Computed values

Task: estimate the transition-state theory on r²SCAN+rVV10 result for the reaction [C5HF6O2]* + HfCl4 → Cl* + [C5HF6O2]HfCl3* at a full inhibitor layer of hexafluoroacetylacetone (enol) (bound by Hhfac + OH* → C5HO2F6* + H2O; 2.5 per nm²) on a-HfO2 (6.7 OH/nm²) (1.19 nm² supercell, gas pressure 10 Pa) (remark: not checked against measurements; one patch of a glass that a learned potential made; with estimated vibrations).
Answer: log10 of the pre-exponential factor for the reaction from the adsorbed state in s⁻¹ at 250 °C 13.1